Computed values

[MS2] Mg2HgSe2S (Cmc21): harmonic average of the effective mass of holes over crystal directions = 0.538 m0
[PBE+D3(BJ)] trigonal ZrHfS3Se (P3m1): harmonic average of the effective mass of holes over crystal directions = 0.298 m0
[vdW-DF-cx] orthorhombic SrBaTi2O6 (Amm2) (remark: doubtful): harmonic average of the effective mass of holes over crystal directions = 1.162 m0
[DFT (LDA)] tetragonal Sr2AlNbO6 (P4/mmm) (remark: doubtful): harmonic average of the effective mass of holes over crystal directions = 1.216 m0
[TPSS] trigonal Ga3AlIn2N6 (P31m): harmonic average of the effective mass of holes over crystal directions = 0.363 m0
[DFT (LDA)] monoclinic Pb4SSeTe2 (Pm) (remark: doubtful): harmonic average of the effective mass of holes over crystal directions = 0.136 m0
[PBE+rVV10L] P2Se5 (Fdd2), -1.2% biaxial strain in the (100) plane: harmonic average of the effective mass of holes over crystal directions = 0.798 m0
[DFT-PBE] monoclinic Y3InGa3AlN8 (Pm): harmonic average of the effective mass of holes over crystal directions = 2.184 m0